ωB97M-V/SMD//B3LYP-D4 gives the reaction in water of the OH⁻ anion with the silicon nitride model compound SiF₃-NHSiH₃ to break the Si–N bond (4 added explicit waters, c(etchant) = 1 mol/L, along the associative path) (remark: this method missed its lab check) an electronic energy of the fourth transition structure (breaking of the Si–N bond) measured from the reactants at infinite separation of -110.2 kJ/mol and an electronic energy of the post-reaction complex with respect to the separated reactants of -173.8 kJ/mol.

ωB97M-V/SMD//B3LYP-D4 predicts that the reaction of the Ta₂O₅ model cluster TaO(OH)₂-OTaO(OH)₂ with two molecules of HF in water that breaks the Ta–O bond (3 extra explicit H2O, [preassociated etchant] = 1 M, via initial coordination of the entering group to the metal) (remark: this method missed its lab check; no saddle was found, so a constrained structure stands in for it; includes the metal's uptake of water; the metal may hold too few waters; forms with a further bridge, which can be much lower, were left out) has an electronic energy of the fourth transition structure (breaking of the Ta–O bond) measured from the reactants at infinite separation of -182.1 kJ/mol.

ωB97M-V/SMD//B3LYP-D4 predicts that the HF₂⁻-induced splitting of the Si–Si linkage in SiH₂(OH)-SiH₃ (a molecular model of silicon) in water with NH₄⁺ present (extra explicit H2O: 3, etchant: 1 mol/L, preassociated, mechanism: associative) (remark: this method missed its lab check) has an electronic energy ΔE of transition state 4 (H transfer) with respect to the free reactants of -7.4 kJ/mol and an electronic energy of the post-reaction complex with respect to the separated reactants of -168.5 kJ/mol.